DFT results

At the RPBE on r²SCAN geometries level, Y$_\text{Si}$ in TaSi$_{2}$ (space group P6$_{2}$22) (rich limits from the elemental reference phases or the onset of spontaneous vacancy formation, neglecting secondary compound phases) (remark: not checked against measurements) shows a solution energy of Y under Ta-rich conditions, relative to bulk Y of 2.34 eV and a solution energy of Y under Si-rich conditions, relative to bulk Y of 3.01 eV.

According to optB86b-vdW on r²SCAN geometries, Si$_\text{Zr}$ in ZrB$_{2}$ (space group P6/mmm) (remark: not checked against measurements; may not be converged with the cell's size) has a solution energy of Si relative to bulk Si and bulk Zr of 6.03 eV.